Relaxed structures from a DFT study of these cases:
- an O vacancy with added S near the interface of amorphous SiO2 on amorphous InGaZnO4
- an O vacancy near the interface of amorphous SiO2 on amorphous InGaZnO4

They can include metastable forms and reference structures, such as a clean host or a free molecule. Learned potentials proposed many of the starting structures, and made any amorphous part.

A periodic cell (Ga20In20O149SSi35Zn20, charge +1, net moment 1 μB), relaxed in HSE06:
245
Lattice="11 0 0 0 11 0 0 0 26.3236" pbc="T T T"
O 6.884 4.543 0.03
O 4.75 10.301 0.047
Si 9.328 10.076 0.076
O 7.636 9.964 0.163
O 9.774 0.544 0.407
O 6.72 1.889 0.433
O 1.564 7.484 0.527
Zn 8.85 2.137 0.574
O 4.648 3.76 0.571
Zn 0.449 5.805 0.578
Ga 6.279 0.145 0.713
O 2.162 2.49 0.719
O 2.116 10.429 0.812
In 5.408 5.798 0.936
O 9.547 6.04 1.011
O 6.667 7.451 1.131
O 10.009 9.041 1.15
In 8.64 7.604 1.877
Ga 0.928 8.74 1.894
Zn 3.001 3.872 1.958
In 1.885 1.005 2.186
O 9.065 3.221 2.158
O 1.058 4.737 2.188
O 6.038 10.788 2.477
O 4.309 5.418 2.68
Zn 4.589 9.402 2.702
O 2.7 8.476 2.844
Ga 10.691 3.62 2.853
O 10.966 7.504 3.087
O 0.727 10.271 3.117
O 5.991 2.853 3.201
O 0.453 2.029 3.331
O 3.489 10.946 3.341
O 3.126 2.54 3.422
Zn 7.849 2.494 3.418
O 8.164 8.569 3.649
Zn 3.652 7.005 3.745
Ga 5.536 4.521 3.802
Zn 7.394 10.313 3.846
O 6.998 5.628 3.916
Zn 0.807 5.921 3.867
In 5.011 1.216 3.994
O 8.537 0.861 4.228
Ga 2.218 9.861 4.154
O 5.123 8.238 4.251
O 10.346 4.547 4.484
In 10.617 0.632 4.638
Zn 6.826 7.419 4.825
In 9.949 8.181 4.771
O 2.397 6.165 4.947
Ga 2.517 2.219 5.137
In 8.405 4.97 5.349
O 6.152 10.92 5.265
O 1.712 0.572 5.386
O 4.736 4.603 5.46
O 7.277 3.21 5.617
O 2.604 9.033 5.715
O 10.543 9.857 5.717
O 8.577 6.98 5.826
O 4.213 1.896 5.874
Zn 5.031 9.339 5.947
O 0.171 7.045 6.125
O 1.839 3.572 6.242
In 7.896 1.278 6.333
O 10.083 1.881 6.293
Zn 10.846 3.672 6.3
Ga 3.12 4.987 6.285
Ga 1.882 7.537 6.51
Ga 5.633 3.564 6.734
O 6.197 7.97 6.933
In 1.946 10.506 7.236
O 9.426 4.815 7.281
O 8.157 10.542 7.439
O 2.971 6.387 7.457
Ga 9.989 6.655 7.51
O 4.224 10.18 7.54
Ga 4.449 1.005 7.584
O 6.076 1.867 7.586
Zn 10.014 9.845 7.579
O 6.552 4.95 7.691
Ga 7.5 8.872 7.835
O 3.955 3.898 7.896
O 2.703 1.269 8.16
O 1.586 8.648 8.205
Zn 10.322 1.679 8.313
O 9.182 8.153 8.262
O 8.439 2.255 8.419
Ga 2.356 3.023 8.447
Zn 5.679 6.659 8.371
O 0.272 10.998 8.456
Ga 7.959 4.061 8.551
O 0.531 3.268 8.74
O 0.335 6.195 8.81
Ga 6.727 1.552 9.363
In 2.282 6.983 9.398
O 4.342 7.661 9.506
O 6.799 9.17 9.534
In 4.7 9.659 9.642
O 4.976 0.75 9.681
Ga 10.776 4.694 9.655
Zn 4.779 4.101 9.795
O 6.582 3.359 9.915
O 8.941 4.839 9.931
Zn 0.912 9.651 9.974
O 3.072 3.029 10.252
O 6.328 6.212 10.439
O 3.507 5.58 10.588
In 8.308 9.841 10.733
O 7.621 0.805 10.779
O 2.835 10.139 10.754
O 10.296 10.34 10.882
In 3.16 1.136 11.021
O 1.388 7.988 11.12
Ga 7.951 5.83 11.183
O 0.515 4.958 11.344
Ga 4.798 6.767 11.302
O 9.771 2.46 11.473
Zn 2.368 4.308 11.525
O 9.073 7.2 11.638
In 7.741 2.708 11.749
Ga 10.611 0.868 11.894
O 1.295 1.567 12.056
O 4.732 8.499 12.076
O 5.752 2.528 12.357
In 0.145 6.885 12.363
Zn 10.562 3.804 12.613
O 7.639 4.65 12.566
O 7.511 9.571 12.643
In 2.697 8.891 12.711
O 3.639 1.176 13.097
O 4.604 5.741 13.116
Zn 8.46 8.015 13.277
O 2.2 6.851 13.436
O 9.919 0.001 13.453
O 2.483 4.189 13.455
Ga 5.734 9.288 13.48
Si 5.147 1.598 13.558
O 5.952 0.184 13.724
Zn 7.921 0.247 13.667
O 10.273 5.486 13.713
O 10.311 8.316 13.807
O 1.33 10.014 13.751
In 6.022 4.277 13.891
Si 3.152 5.623 13.925
In 1.946 2.129 14.022
O 8.239 2.126 14.02
O 10.864 2.701 14.184
Si 10.812 9.828 14.192
O 6.783 7.869 14.332
O 4.12 9.228 14.535
O 5.161 2.622 14.781
Si 9.471 2.522 15.004
Si 10.039 5.288 15.274
O 6.606 5.418 15.458
O 3.473 5.595 15.518
O 9.14 4.011 15.617
Si 6.94 6.924 15.632
O 10.388 10.001 15.753
O 2.148 2.19 15.992
O 0.388 5.335 16.123
S 9.112 7.117 16.096
Si 4.036 9.757 16.082
O 9.714 1.509 16.229
O 5.414 10.553 16.347
O 2.767 10.689 16.382
O 7.926 10.696 16.578
Si 9.523 10.979 16.703
Si 3.692 5.073 17.043
O 6.411 7.625 16.954
Si 2.504 1.126 17.117
O 4.649 3.803 17.084
O 4.005 8.558 17.163
Si 6.538 0.155 17.313
O 6.383 1.758 17.425
Si 0.766 5.325 17.694
O 2.268 4.765 17.756
Si 5.087 7.619 17.901
O 3.826 1.499 17.986
Si 5.062 2.537 17.971
O 4.435 6.168 17.971
O 1.301 0.998 18.183
O 0.697 6.863 18.222
O 10.005 10.729 18.208
O 10.685 4.452 18.516
O 6.434 10.565 18.811
Si 10.999 0.69 19.055
O 10.111 2.009 19.343
O 5.666 8.123 19.325
O 5.404 3.055 19.468
O 2.638 8.05 19.624
Si 1.196 7.316 19.69
Si 10.384 3.516 19.809
Si 5.823 9.624 19.961
O 0.178 8.348 20.408
O 4.3 9.956 20.413
O 0.421 10.979 20.425
O 3.151 3.965 20.483
O 1.351 5.97 20.553
O 0.69 3.463 20.741
Si 4.731 3.808 20.711
O 9.139 4.077 20.694
O 5.29 5.319 20.897
Si 3.331 8.765 20.913
Si 1.803 4.537 21.127
Si 0.616 9.649 21.297
O 6.703 9.748 21.292
O 4.066 7.604 21.771
O 2.151 9.447 21.767
O 4.977 2.97 22.062
Si 5.034 6.36 22.104
Si 8.83 3.935 22.279
O 6.486 6.936 22.448
O 7.555 2.992 22.533
O 10.781 9.784 22.643
O 1.937 4.732 22.712
O 8.899 8.007 22.847
Si 6.74 10.338 22.816
O 6.074 0.804 22.917
Si 6.13 2.401 23.027
O 10.165 3.404 23.008
O 8.542 5.38 22.996
O 8.319 10.574 23.117
Si 7.867 6.843 23.23
O 4.395 5.528 23.363
Si 9.426 9.445 23.398
Si 2.941 5.039 23.922
O 6.075 9.336 23.866
O 5.81 2.876 24.543
Si 10.567 3.439 24.579
O 0.73 2.352 24.83
O 2.976 3.666 24.789
O 2.389 6.317 24.761
O 7.602 6.885 24.837
O 9.721 9.412 24.975
O 2.973 0.902 25.114
O 2.838 9.068 25.081
O 10.889 4.927 25.177
O 9.13 3.176 25.321
Si 2.24 2.347 25.426
In 6.202 8.424 25.643
In 8.707 5.252 25.672
Si 2.767 7.566 25.724
Si 3.154 10.463 25.891
Si 5.957 3.209 26.114
O 4.318 7.278 26.209

A periodic cell (Ga20In20O149SSi35Zn20, charge +2), relaxed in HSE06:
245
Lattice="11 0 0 0 11 0 0 0 26.3236" pbc="T T T"
O 6.907 4.562 0.035
Si 9.334 10.086 0.088
O 4.737 10.314 0.078
O 7.642 9.997 0.17
O 9.81 0.546 0.419
O 6.735 1.915 0.431
Zn 8.877 2.139 0.515
O 1.564 7.495 0.524
O 4.66 3.788 0.551
Zn 0.459 5.809 0.562
Ga 6.283 0.172 0.698
O 2.128 2.508 0.672
O 2.085 10.43 0.775
In 5.442 5.825 0.938
O 9.558 6.038 1.006
O 6.703 7.473 1.139
O 10.009 9.048 1.162
Zn 3.018 3.894 1.878
In 8.669 7.599 1.908
Ga 0.903 8.753 1.879
In 1.857 1.014 2.123
O 9.139 3.161 2.137
O 1.074 4.756 2.193
O 6.04 10.838 2.467
Zn 4.558 9.434 2.614
O 4.32 5.44 2.667
O 2.643 8.495 2.833
Ga 10.724 3.631 2.865
O 10.928 7.518 3.094
O 0.696 10.315 3.095
O 6.043 2.903 3.196
Zn 7.872 2.449 3.337
O 3.174 2.551 3.306
O 3.462 10.961 3.268
O 0.561 2.09 3.448
Zn 3.637 7.029 3.69
O 8.172 8.598 3.681
Ga 5.534 4.55 3.802
In 4.98 1.266 3.879
O 7.004 5.65 3.916
Zn 0.792 5.942 3.865
Zn 7.341 10.324 3.875
O 5.117 8.268 4.144
Ga 2.202 9.898 4.129
O 8.527 0.856 4.237
O 10.314 4.558 4.476
In 10.606 0.616 4.632
Zn 6.819 7.443 4.777
In 9.958 8.196 4.801
O 2.396 6.203 4.938
Ga 2.409 2.256 4.966
O 6.052 10.992 5.248
O 1.74 0.566 5.349
In 8.387 4.967 5.339
O 4.735 4.654 5.464
O 4.164 1.997 5.74
O 7.226 3.226 5.7
O 2.648 9.056 5.683
O 10.685 9.838 5.75
O 8.605 6.976 5.847
Zn 4.978 9.341 5.848
O 1.779 3.602 6.085
O 0.21 7.038 6.136
Ga 3.076 4.949 6.239
In 7.86 1.286 6.349
O 10.076 1.848 6.293
Zn 10.813 3.647 6.285
Ga 1.94 7.54 6.457
Ga 5.578 3.546 6.724
O 6.16 7.949 6.782
O 8.145 10.419 7.22
In 1.84 10.482 7.193
Ga 4.378 0.942 7.252
O 9.382 4.803 7.289
O 3.161 6.427 7.391
Ga 9.995 6.632 7.488
O 4.264 10.148 7.519
O 5.93 1.825 7.639
Zn 9.971 9.811 7.564
O 6.401 4.933 7.772
Ga 7.471 8.781 7.761
O 3.833 3.873 7.881
Zn 5.281 6.642 7.969
O 2.727 1.193 8.073
O 1.628 8.614 8.175
Zn 10.25 1.647 8.311
O 9.167 8.111 8.272
O 8.363 2.243 8.354
Ga 2.347 2.902 8.506
Ga 7.895 4.05 8.537
O 0.212 10.954 8.495
O 0.522 3.191 8.705
O 0.397 6.114 8.756
In 2.325 6.944 9.349
Ga 6.517 1.536 9.411
O 6.782 9.223 9.422
O 4.387 7.62 9.488
Ga 10.806 4.634 9.618
In 4.673 9.641 9.61
Zn 4.753 4.097 9.73
O 6.537 3.35 9.937
O 8.972 4.729 9.933
O 4.934 0.657 9.984
Zn 0.884 9.606 9.976
O 3.012 2.927 10.297
O 3.581 5.53 10.568
In 8.262 9.883 10.638
O 7.65 0.833 10.658
O 6.508 6.314 10.699
O 2.754 10.076 10.827
O 1.413 7.89 11.037
O 10.263 10.227 10.955
In 3.172 1.061 11.159
Ga 8.099 5.739 11.237
O 0.521 4.854 11.334
Ga 4.879 6.733 11.3
Zn 2.408 4.297 11.52
O 9.835 2.301 11.565
In 7.797 2.634 11.704
O 9.249 7.119 11.72
Ga 10.606 0.697 12.021
O 4.701 8.47 12.059
O 1.317 1.209 12.327
In 0.286 6.799 12.345
O 5.849 2.533 12.421
O 7.43 9.602 12.544
Zn 10.487 3.78 12.632
O 7.897 4.525 12.621
In 2.671 8.8 12.661
Zn 8.175 7.925 13.019
O 4.709 5.654 13.128
O 3.683 1.251 13.204
O 2.313 6.735 13.333
O 2.55 4.128 13.445
Ga 5.658 9.341 13.426
Si 5.206 1.639 13.627
O 9.846 10.768 13.583
O 10.39 5.535 13.738
O 0.829 9.001 13.68
O 5.962 0.192 13.775
Zn 7.901 0.206 13.799
In 6.189 4.258 13.906
Si 3.257 5.543 13.912
O 8.289 2.079 14.106
In 1.964 2.18 14.118
O 10.878 2.732 14.228
O 6.66 7.911 14.289
Si 10.578 9.6 14.436
O 9.52 8.222 14.527
O 4.019 9.315 14.477
O 5.274 2.659 14.846
Si 9.499 2.555 15.071
Si 10.082 5.347 15.281
O 6.731 5.472 15.438
O 3.501 5.57 15.513
O 9.172 4.078 15.626
Si 6.913 7.004 15.595
S 9.149 7.342 15.885
O 10.533 10.067 15.967
O 2.124 2.244 16.09
Si 4.014 9.79 16.054
O 0.39 5.455 16.165
O 9.764 1.57 16.318
O 5.421 10.542 16.328
O 2.754 10.739 16.351
O 7.959 10.741 16.549
Si 9.542 0.054 16.818
O 6.419 7.668 16.941
O 4.627 3.799 17.122
Si 3.697 5.086 17.057
O 3.993 8.565 17.104
Si 2.49 1.139 17.174
Si 6.544 0.161 17.296
O 6.371 1.759 17.426
Si 0.776 5.423 17.734
O 2.266 4.833 17.773
O 4.459 6.194 17.949
Si 5.082 7.656 17.882
O 3.828 1.484 18.027
Si 5.059 2.535 18.002
O 1.292 0.941 18.231
O 0.72 6.963 18.244
O 9.928 10.807 18.343
O 10.677 4.553 18.53
O 6.48 10.561 18.787
Si 10.989 0.747 19.145
O 5.656 8.16 19.305
O 10.142 2.1 19.358
O 5.419 3.058 19.488
O 2.675 8.14 19.626
Si 1.236 7.406 19.709
Si 10.39 3.611 19.821
Si 5.86 9.649 19.959
O 0.222 8.432 20.436
O 4.351 10.014 20.426
O 0.404 0.069 20.53
O 3.165 3.998 20.474
O 1.41 6.047 20.549
O 0.698 3.559 20.742
Si 4.742 3.832 20.72
O 9.134 4.159 20.692
O 5.301 5.344 20.896
Si 3.373 8.83 20.927
Si 1.834 4.606 21.123
O 6.749 9.763 21.284
Si 0.656 9.713 21.354
O 4.093 7.647 21.768
O 2.203 9.525 21.784
O 4.974 2.995 22.074
Si 5.054 6.394 22.1
Si 8.83 3.976 22.273
O 6.51 6.968 22.431
O 7.557 3.027 22.506
O 1.966 4.79 22.707
O 10.84 9.787 22.715
O 8.924 8.026 22.845
Si 6.78 10.361 22.81
O 6.108 0.827 22.903
Si 6.144 2.423 23.017
O 10.172 3.433 22.978
O 8.547 5.403 23.029
O 8.36 10.595 23.108
Si 7.88 6.875 23.23
O 4.424 5.564 23.365
Si 9.452 9.458 23.413
Si 2.975 5.054 23.92
O 6.112 9.371 23.87
O 5.84 2.898 24.536
Si 10.578 3.456 24.545
O 0.737 2.358 24.771
O 3 3.659 24.754
O 2.425 6.305 24.798
O 7.606 6.915 24.836
O 9.71 9.405 24.995
O 2.981 0.903 25.094
O 2.856 9.066 25.07
O 10.905 4.936 25.162
O 9.138 3.193 25.285
Si 2.241 2.35 25.38
In 8.724 5.275 25.65
In 6.232 8.443 25.645
Si 2.784 7.574 25.738
Si 3.149 10.466 25.874
Si 5.975 3.235 26.104
O 4.336 7.314 26.242
